DFT results

surface reaction H2O(ads) + O(ads) → 2 OH(ads) on Si-terminated NiSi2(111) by RPBE//rev-vdW-DF2 => activation barrier from the separately adsorbed reactants 0.08 eV
alpha-Al2O3 (R-3c), C on Al's site next to C on Al's site, charge -4, C1 symmetry by PBEsol at r2SCAN's lattice => bond length C-C (at the defect) 1.308 Å
amorphous SiO2 with 4.1 OH per nm², reaction O-[C3H9Si]* + ZnEt2 → O-ZnEt* + [C3H9Si]Et (ZnEt2 = diethylzinc) at a full inhibitor layer of (dimethylamino)trimethylsilane (bound by SiMe3(NMe2) + H* → SiC3H9* + C2H7N; 2.8 per nm²), 1.45 nm² cell, gas at 10 Pa by transition-state theory on r2SCAN+rVV10 (remark: not checked against measurements; one patch of a glass that a learned potential made; the slab has a lower form; with estimated vibrations) => log10 of the net rate per site in s⁻¹, ignoring competing reactions (150 °C) -18.9, log10 of the net rate per site in s⁻¹, ignoring competing reactions (250 °C) -15.6, log10 of the net rate per site in s⁻¹, ignoring competing reactions (350 °C) -13.3
perovskite-phase KNbO3, sp. gr. R3m, zero-stress lattice held fixed, one domain at 0 K, pseudocubic a, b, c from shortest to longest by LDA (remark: the same calculation in r2SCAN+rVV10 missed its lab check; the cell is polar, so this may be a frozen ferroelectric's response; one mode may be slightly unstable) => lowest principal static permittivity 51.9, middle principal static permittivity 90.2, highest principal static permittivity 93.5
gas-phase reaction RuO4 + SiH(OSiH3)3 → RuH(O)3(OSi(OSiH3)3), second reactant: a molecular model of a hydride; surface modeled: silica by PBE0-D3(BJ)//ωB97X-D3(BJ) (remark: not checked against measurements) => activation enthalpy at 298 K (from separated reactants, singlet path) 116.4 kJ/mol
a-HfO2 (6.7 OH/nm²), reaction [C4H9O3P]H* + HfI4 → [C4H9O3P]HfI3* + HI at a full inhibitor layer of butylphosphonic acid (bound by BuPO3H2 + OH* → PC4H10O3* + H2O; 3.3 per nm²), less one molecule per cell,, 1.19 nm² supercell, gas pressure 10 Pa by transition-state theory on optB88-vdW//r2SCAN+rVV10 (remark: not checked against measurements; one patch of a glass that a learned potential made; with estimated vibrations) => Arrhenius activation energy of the reaction from the adsorbed state (250 °C) 0.88 eV, log10 of the rate constant of the reaction from the adsorbed state in s⁻¹ (250 °C) 4.7, log10 of the reverse rate constant in s⁻¹ (250 °C) -0.4, Arrhenius activation energy of desorption of the gaseous product (250 °C) 0.77 eV, log10 of the rate constant of desorption of the gaseous product in s⁻¹ (250 °C) 7.3, log10 of the reaction probability per collision (250 °C) 0.0
Si impurity at the coincidence interface of (110)-oriented Mo and (0001)-oriented Ru, substituting on the most compressed Mo site, one solute atom per 1.05 nm², matched at 15:16 surface cells, rotated by 24.7°, Ru strained by 3% and 0.9% by r2SCAN (remark: not checked against measurements; an idealized interface, with no sites tried inside the Ru) => segregation energy from a substitutional site in bulk Mo (negative if bound) -0.32 eV
PdHg (P213), r2SCAN structure by r2SCAN => product ρλ of resistivity and mean free path (constant mean free path) 13.0 ×10⁻¹⁶ Ω m²
glassy InGaZnO4, Ga atom (neighbours O at 1.84, 1.85 and 1.87 Å; H at 1.57 Å; nearest metal Zn at 2.96 Å; 1.57 Å from the defect) at an O vacancy holding one H (charge +1; as H on metal; the missing O was bonded to 1 In, 1 Ga and 2 Zn; nearest metals Ga at 1.9 Å, In at 2.3 Å, Zn at 2.6 Å, Zn at 3.1 Å and In at 3.6 Å) by r2SCAN (remark: not checked against measurements; a learned potential made the glass; includes a lasting rearrangement of the glass; without the cell's charged background, about 0.2 eV higher per unit of positive charge; with the core hole its sign may differ) => initial-state Ga 1s binding-energy shift (relative to its element's mean in the defect-free film) 0.00 eV, initial-state Ga 1s binding-energy shift (relative to the same atom without the defect) -0.20 eV
dissociation of adsorbed SiClF3 into SiF3* and Cl* on Si-terminated Mo5Si3(110) by optB88-vdW//rev-vdW-DF2 (remark: the same calculation in rev-vdW-DF2 missed its lab check) => activation barrier from the adsorbed reactant 0.54 eV, energy of the transition state relative to the gas-phase reactant 0.18 eV
4H-silicon carbide (P63mc), Cr substituting for Si, ground-state configuration in each charge state by HSE06 (remark: not checked against measurements) => lowest principal value of the elastic dipole (positive if it expands the crystal) (charge 0) 3.3 eV, middle principal value of the elastic dipole (positive if it expands the crystal) (charge 0) 4.7 eV, highest principal value of the elastic dipole (positive if it expands the crystal) (charge 0) 4.7 eV
bare Mo(110) versus amorphous Si3N4 with 4.3 NH2 and 4.3 NH per nm², initial uptake of MoCl5 after the inhibitor benzenethiol (100 Pa; a full layer wherever it stays), precursor at 10 Pa by transition-state theory on optB88-vdW//r2SCAN+rVV10 (no better than guessing on published processes) (remark: r2SCAN+rVV10 missed its lab check on sticking probabilities; first steps on ideal surfaces, not a film's selectivity; one patch of a glass that a learned potential made; the slab has a lower form; this approach missed its lab check on selectivity; uptake on Mo(110) may be too high; uptake on Si3N4 may be too high) => log10 of the uptake rate on Mo(110) over that on Si3N4 (250 °C) 0.0
prereaction complex for gas-phase formation of AlH(NH2NH)(CH3) and CH4 from AlH(CH3)2 and N2H4 by protonolysis, spin multiplicity 1 by ωB97X-D3(BJ) => H-C distance (bond that the reaction forms) 3.00 Å, H-C Mayer bond order (bond that the reaction forms) 0.00
hexagonal gallium nitride, Pd substituting for Ga by r2SCAN with HSE06 band edges (remark: less sure for a partly filled d or f shell; the host's gap may be too narrow) => transition level above valence band (+2/+1) 0.36 eV, transition level below conduction band (+2/+1) 2.85 eV, transition level above valence band (+1/0) 0.80 eV, transition level below conduction band (+1/0) 2.42 eV, transition level above valence band (0/-1) 2.28 eV, transition level below conduction band (0/-1) 0.94 eV
cubic HfN (hafnium nitride) (Fm-3m), Hf lattice sites left vacant at random, 2.9 defects per 100 lattice sites, i.e. 6% of the Hf sublattice, static lattice, directionally averaged by r2SCAN + Kubo-Greenwood on PBEsol geometries (remark: not checked against measurements) => residual resistivity 15.5 μΩ cm, residual resistivity per defect concentration 5.4 μΩ cm per % of sites
monoclinic HfO2, space group P21/c, with Si substituted on 6.25% of the cation sublattice, epitaxially strained to the (001) plane of the polar phase at +2% biaxial strain, in its own lowest-energy orientation, single Hf30Si2O64 SQS by r2SCAN+rVV10 (remark: not checked against measurements) => mean static permittivity (at fixed strain) 17.2, static permittivity normal to the film (at fixed strain, with its long axis in the film's plane and its twofold axis in the film's plane) 19.2, mean optical permittivity 4.48, lowest principal static permittivity (at fixed strain) 14.7, middle principal static permittivity (at fixed strain) 17.4, highest principal static permittivity (at fixed strain) 19.5
amorphous In-Ga-Zn oxide (In:Ga:Zn = 3:1:2), O atom (neighbours Ga at 1.84 Å (which has 5 O), In at 2.07 Å (4 O), In at 2.15 Å (6 O); 3.86 Å from the defect) at interstitial H (charge -1; as H on metal; nearest metals Zn at 1.7 Å, In at 1.9 Å, In at 2.8 Å, Zn at 3.0 Å and Zn at 3.2 Å) by r2SCAN (remark: such values missed their lab check; a learned potential made the glass; usually not the lowest form at this charge; includes a lasting rearrangement of the glass) => quadrupole coupling C_Q of ¹⁷O 4.85 MHz, field-gradient asymmetry η 0.30
amorphous hydrogenated silicon with 10 at.% hydrogen content (simulated as H12Si108), one HF molecule by r2SCAN+rVV10 (remark: not checked against measurements; a learned potential made the glass; for the intact gas, which may also react with the glass; in some cells a lower path may be missing, or another electronic state may be lower, or one of the path's saddles is unconfirmed, so the barrier may be too low) => barrier to permeation (highest point of the easiest path through the glass, relative to the free gas, median over 5 cells) 2.32 eV, barrier to permeation with zero-point energy (highest point of the easiest path through the glass, relative to the free gas, median over 5 cells) 2.32 eV, barrier to diffusion (highest point of the easiest path through the glass, relative to the lowest site, median over 5 cells) 2.68 eV, barrier to diffusion with zero-point energy (highest point of the easiest path through the glass, relative to the lowest site, median over 5 cells) 2.65 eV
S at the Σ9 (221)[1-10] symmetric tilt grain boundary in fcc Cu, substituting for Cu, 5.21 solute atoms per nm² by r2SCAN + Landauer transport (remark: this method missed its lab check on pure metals' clean boundaries) => specific resistance added to the clean boundary's 0.516 fΩ m², specific resistance 0.764 fΩ m², mean electron reflection probability 46.5 %, Landauer conductance per area 0.6090 ×10¹⁵ S/m²
the gas-phase ion-pair formation e⁻ + IrCl → Ir⁺ + Cl⁻ + e⁻ by ωB97M-V//ωB97X-D3(BJ) (remark: not checked against measurements; a ground state's spin is unsure) => thermochemical threshold energy at 0 K 8.88 eV
MeSO3H adsorbed on TiN(111), with a full layer of O in the places of the next N, associative (non-dissociative) adsorption at 1.08 nm⁻² by vdW-DF2 (remark: not checked against measurements; an idealized termination; at best metastable, as a reacted form is lower in r2SCAN+rVV10; a bond of the surface opens) => adsorption energy (negative if bound) -1.33 eV
h-BN (P63/mmc), interstitial Ru by HSE06 (remark: a lower state may be missing; less sure for a partly filled d or f shell; the host's gap may be too narrow; this method missed its lab check) => transition level above valence band (-1/-2) 5.04 eV, transition level below conduction band (-1/-2) 0.47 eV
MoH2Cp2 adsorbed on Si-terminated tetragonal MoSi2(112) by rev-vdW-DF2 (remark: this method missed its lab check on binding energies; some starts fell apart, so it may be short-lived) => harmonic free energy of adsorption at 10 Pa (200 °C) 0.01 eV, harmonic free energy of adsorption at 10 Pa (300 °C) 0.28 eV, harmonic free energy of adsorption at 10 Pa (400 °C) 0.55 eV
La–Au pair (neutral atoms, isolated), different orbitals for different spins, lowest state found by scalar-relativistic r2SCAN => net number of unpaired spins (0.9 Å apart) 2, net number of unpaired spins (1 Å apart) 2, net number of unpaired spins (1.1 Å apart) 2, net number of unpaired spins (1.2 Å apart) 2, net number of unpaired spins (1.3 Å apart) 2, net number of unpaired spins (1.4 Å apart) 2
the gas-phase ion-pair formation e⁻ + MoF(OH) → Mo(OH)⁺ + F⁻ + e⁻ by ωB97M-V//ωB97X-D3(BJ) (remark: not checked against measurements) => thermochemical threshold energy at 0 K 9.47 eV
zinc-blende ZnSe (F-43m), Mo interstitial defect by r2SCAN (remark: the spin is unsure; a lower state may be missing) => unpaired electrons (charge +3) 3, unpaired electrons (charge +2) 2, unpaired electrons (charge +1) 1, unpaired electrons (charge 0) 0.0, local moment on the Mo atom (charge +3, in its PAW sphere) 2.40 μB, local moment on the Mo atom (charge +2, in its PAW sphere) 1.61 μB
the reaction CH2CH* → CH2* + CH* on Ni-terminated δ-Ni2Si(100) (axes b < a < c) by RPBE//rev-vdW-DF2 (remark: not checked against measurements) => reaction energy (each species adsorbed separately) 0.92 eV
Si dangling bond (backed by two Si and one O) with added H near the interface of La-doped HfO2/SiO2 on Si(001), distance from interface 4 0.4 Å, within Si, underside (001) face adjoining SiO2 by HISS (remark: one site in one model; a lower structure may be missing; the same calculation in HSE06 missed its lab check) => binding energy (positive if bound) relative to a free H atom (charge 0 before and after) 3.71 eV, binding energy (positive if bound) relative to a free H atom (Fermi level at the VBM of Si) 3.34 eV, binding energy (positive if bound) relative to a free H atom (Fermi level at mid-gap of Si) 3.71 eV, binding energy (positive if bound) relative to a free H atom (Fermi level at the CBM of Si) 3.71 eV
gas-phase reaction HfCp2Cl2 + NH3 → HfCpCl2(NH2) + CpH by transition-state theory on r2SCAN-D4//PBE0-D3(BJ) (remark: not checked against measurements; the barrier from the reactants' complex may be much higher) => log10 of the rate per molecule in s⁻¹ under 100 Pa of the co-reactant (200 °C) -9.5, log10 of the rate per molecule in s⁻¹ under 100 Pa of the co-reactant (300 °C) -7.4, log10 of the rate per molecule in s⁻¹ under 100 Pa of the co-reactant (400 °C) -5.9
hydrogenated amorphous silicon carbonitride (a-SiCN:H, 39 at.% H, Si36N22C28H54 cell), reaction Si-C + H2 → Si-H + H-C of one molecule with one Si-C bond, mean of representative bonds, n = 3 by PBE0-D3(BJ) on r2SCAN+rVV10 geometries (remark: barely checked against measurements; the glass is a bond-switching model; probably about 0.2 eV too low, to judge by coupled cluster on molecules) => transition-state energy (relative to the free gas and the empty glass) 3.22 eV, activation barrier (from the molecule's lowest state beside the bond) 3.30 eV
tetragonal (P4mm) BaTiO3(001) sandwiched between short-circuited Pt(001) electrodes, 17 cation planes thick, ending in BaO, at -1% biaxial strain, fcc Pt strained to fit the film, abrupt single-domain model, planes counted from the interface that the polarization points away from by r2SCAN+rVV10 (remark: not checked against measurements) => density of states at the Fermi level in cation plane 7 6.9e-07 per eV per cation, density of states at the Fermi level in cation plane 8 6.5e-06 per eV per cation, density of states at the Fermi level in cation plane 9 4.9e-08 per eV per cation, density of states at the Fermi level in cation plane 10 2.1e-06 per eV per cation, density of states at the Fermi level in cation plane 11 3.7e-08 per eV per cation, density of states at the Fermi level in cation plane 12 2.1e-05 per eV per cation
m-zirconia, Fe substituting for Zr, charge -1, spin 5/2, about C1 symmetry, nucleus: O with 3 Zr at 2.14 to 2.30 Å and 1 Fe at 2.17 Å, 2.17 Å from the atom with the most spin by HSE06 => net p spin on the atom (in its PAW sphere) 0.055 electrons